NaLiZnSe2 (P3m1, trigonal)
functional: r²SCAN
theoretical energy band gap: 1.74 eV